NbAs (#109), unsupported (112) film with a thickness of 1.13 nm, made, non-symmetric slab, 10 layers of atoms, niobium-terminated upper face decorated with ordered oxygen adatoms at an areal density of 3.2 nm⁻²; RPBE on rescaled r²SCAN geometries (remark: not checked against measurements); adsorption energy per O atom (against ½ O2, negative if bound, without zero-point energy): -3.95 eV